Calculated properties

We ran DFT-r2SCAN on MgTi4Ag2Zn in R-3m and found that its polycrystalline shear wave velocity is 2.108 km s⁻¹ and its Debye temperature from elastic constants is 274.1 K.

We ran DFT-PBEsol on UCo2Si2 in #129 and found that its polycrystalline shear wave velocity is 2.517 km s⁻¹ and its Debye temperature from elastic constants is 351.8 K.

We ran PET-MAD-S 1.6 (machine-learned potential) on ordered HfTe0.25Se0.75 in #1 and found that its polycrystalline shear wave velocity is 2.260 km s⁻¹ and its Debye temperature from elastic constants is 274.9 K.

When VW in #65 is calculated with DFT-PBEsol, the polycrystalline shear wave velocity is 2.578 km s⁻¹ and the Debye temperature from elastic constants is 354.8 K.

We ran DFT-PBEsol on Al4AsSb3 in R3m and found that its polycrystalline shear wave velocity is 2.719 km s⁻¹ and its Debye temperature from elastic constants is 297.9 K.

When Hf2Ir2Co2InGa in #82 is calculated with PET-OMat-S (machine-learned potential), the polycrystalline shear wave velocity is 2.107 km s⁻¹ and the Debye temperature from elastic constants is 279.5 K.

We ran DFT-PBEsol on PtSn in #221 (remark: doubtful) and found that its polycrystalline shear wave velocity is 0.571 km s⁻¹ and its Debye temperature from elastic constants is 73.56 K.

We ran PET-OMat-S (machine-learned potential) on La3Rh2ZnGa2 in Imm2 and found that its polycrystalline shear wave velocity is 1.367 km s⁻¹ and its Debye temperature from elastic constants is 160.2 K.

When CoPt4Ni2Cu in P4mm is calculated with DFT-PBEsol, the polycrystalline shear wave velocity is 2.516 km s⁻¹ and the Debye temperature from elastic constants is 356.8 K.

We ran DFT-PBEsol on Hf6VCrMn8 in I4/mmm (on the lattice of Ti6VCrMn8) and found that its polycrystalline shear wave velocity is 2.807 km s⁻¹ and its Debye temperature from elastic constants is 407.7 K.

We ran DFT-PBEsol on InO in Immm and found that its polycrystalline shear wave velocity is 2.023 km s⁻¹ and its Debye temperature from elastic constants is 258.6 K.

We ran DFT-r2SCAN on Hf3Mn4Al in #166 and found that its polycrystalline shear wave velocity is 2.345 km s⁻¹ and its Debye temperature from elastic constants is 310.3 K.